Within LAK on r²SCAN geometries, an O atom (neighbours In at 2.03 Å (which has 5 O), In at 2.04 Å (5 O), In at 2.36 Å (6 O); 3.99 Å from the defect) at an O vacancy (charge 0; the missing O was bonded to 1 In, 1 Ga and 2 Zn; nearest metals In at 1.6 Å, Zn at 1.8 Å, Ga at 2.3 Å, Zn at 2.8 Å and Ga at 3.4 Å) in amorphous phase of InGaZnO4 (270 K/ps quench) (remark: such values missed their lab check; a learned potential made the glass) is found to have a NQCC C_Q for ¹⁷O of 3.61 MHz and a quadrupole asymmetry parameter η of 0.35.